Computed values

[r²SCAN] ZnAlAsS (R3m): volume per atom = 21.3 Å³/atom